Computed values

## W on Ga's site with added H near the interface of amorphous SiO2 on amorphous InGaZnO4, 0.3 Å into the amorphous InGaZnO4 from interface 1
hybrid DFT (HSE06) results
remark: one site in one model; the glass itself may hold the carrier; the passivant doesn't stay bonded at the defect; its depth differs with its charge; not checked against measurements
ε(+3/+2) − E_VBM, a-InGaZnO4: 2.34 eV

## BTO [#99], tetragonal perovskite phase, [101] shear on (010), remaining stresses relaxed to zero
RPBE results
remark: not checked against measurements; in r2SCAN the structure is unstable, or nearly so, even before it's strained; the structure may change to another form before the highest stress; the functionals may not fail in the same way; earlier instabilities weren't tested
γ_eng at τ_peak: 35 %

## CHOH adsorbed on Ir(211) precovered with 12.8 F per nm², 1.09 nm² cell
optB88-vdW//rev-vdW-DF2 results
remark: the same calculation in rev-vdW-DF2 missed its lab check on clean surfaces
ΔE_form with CH4, H2O and H2 gases as the energy reference: 0.29 eV
adsorption energy difference from the bare surface (positive if weaker): -0.18 eV

## amorphous indium zinc oxide with an atomic In:Zn ratio of 2:1, O atom (bonded to 4 In at 2.11 to 2.30 Å), pristine, quenched model 3
LAK on r²SCAN geometries results
remark: such values missed their lab check; a learned potential made the glass
¹⁷O QCC (C_Q): 1.83 MHz